Calculated properties

Compound  Symmetry  Functional  Result
tetragonal IrFe3Ti4  P4/mmm  r²SCAN  N(EF) with SOC 0.46 per eV per atom; cohesive energy including spin-orbit coupling 5.28 eV/atom
Zr5Fe4Ir  P4/mmm  r²SCAN  N(EF) with SOC 0.73 per eV per atom; cohesive energy including spin-orbit coupling 5.50 eV/atom
tetragonal Zn5AuPd  P4/mmm  r²SCAN  N(EF) with SOC 0.29 per eV per atom
Zr5SiBi3  P63/mcm  r²SCAN  N(EF) with SOC 0.50 per eV per atom
WAlB4  Immm  r²SCAN  N(EF) with SOC 0.32 per eV per atom; cohesive energy including spin-orbit coupling 6.09 eV/atom
monoclinic SbP5  P21/m  r²SCAN  N(EF) with SOC 0.10 per eV per atom
Ba2CaSn2  C2/m  r²SCAN  N(EF) with SOC 0.09 per eV per atom
La6PtSe2S3  C2/m  r2SCAN+rVV10  N(EF) with SOC 0.42 per eV per atom
orthorhombic In2ZnPt2NiZr3  Amm2  r²SCAN  N(EF) with SOC 0.29 per eV per atom
tetragonal AuPtNb2  I4/mmm  r²SCAN  N(EF) with SOC 0.60 per eV per atom
rhombohedral Ni3Co3W2  R32  r²SCAN  N(EF) with SOC 0.62 per eV per atom; cohesive energy including spin-orbit coupling 5.22 eV/atom
orthorhombic Pt2YSr  Pmn21  r²SCAN  N(EF) with SOC 0.39 per eV per atom
monoclinic Au2La3Si4  C2/m  r²SCAN  N(EF) with SOC 0.48 per eV per atom
cubic AmInCs2I6  Fm-3m  r2SCAN+rVV10  N(EF) with SOC 0.54 per eV per atom
CrCo2Ir  Ama2  r²SCAN  N(EF) with SOC 0.62 per eV per atom; cohesive energy including spin-orbit coupling 4.81 eV/atom
Ti2ReOs  Fm-3m  r²SCAN  N(EF) with SOC 0.65 per eV per atom
hexagonal Au2Pt3Sr  P6/mmm  r²SCAN  N(EF) with SOC 0.56 per eV per atom
TiIr2Al8  Immm  r²SCAN  N(EF) with SOC 0.26 per eV per atom; cohesive energy including spin-orbit coupling 4.84 eV/atom
rhombohedral SnGa6Mg12  R-3  r²SCAN  N(EF) with SOC 0.35 per eV per atom
rhombohedral PtTe  R-3m  r2SCAN+rVV10  N(EF) with SOC 0.50 per eV per atom
Y4Ir13Si9  Pmmn  r²SCAN  N(EF) with SOC 0.36 per eV per atom; cohesive energy including spin-orbit coupling 6.48 eV/atom
orthorhombic Ta3SiC  Cmcm  r²SCAN  N(EF) with SOC 0.42 per eV per atom; cohesive energy including spin-orbit coupling 7.65 eV/atom
rhombohedral HfPu3K4Te8  R-3m  r2SCAN+rVV10  N(EF) with SOC 0.92 per eV per atom
cubic GaCuIrRh  F-43m  r²SCAN  N(EF) with SOC 0.79 per eV per atom